Within r2SCAN+rVV10, trigonal AgAs₂Br (#156) is found to have an energy above hull of 45 meV/atom, a cohesive energy of 2.87 eV/atom and a density of 5.75 g/cm³.